Calculated properties

r2SCAN+rVV10 run on LuCr2VS6 [R-3] finished: largest atomic magnetic moment = 2.78 μ_B, magnetization = 0.49 T, energy advantage of parallel spin alignment over the best alternative arrangement = 11 meV per magnetic atom
r2SCAN+rVV10 run on Pb2ScNbO6 [Cm] finished: atomic volume = 13.7 Å³/atom
r2SCAN+D4 run on SiHF3 [Pnma] finished: magnetic moment per atom = 0.00 μB per atom
r2SCAN+U run on Fe3SbAs2O12 [P2_1/c] finished: atomic volume = 10.2 Å³/atom
r2SCAN+rVV10 run on LiAl3Sb2Te2 [P-4m2] finished: crystal density = 4.15 g/cm³, ΔE vs. competing phases = 13 meV per atom, cohesive energy = 3.45 eV per atom
r²SCAN run on TlCuZnSe2 [I-4m2] finished: crystal density = 7.27 g/cm³, ΔE vs. competing phases = 45 meV per atom, cohesive energy = 2.99 eV per atom
r²SCAN run on PrNi3O6 [C2] finished: enthalpy of formation = -1.67 eV per atom
r²SCAN run on HfO [P-62m] finished: calculated bandgap = 0.00 eV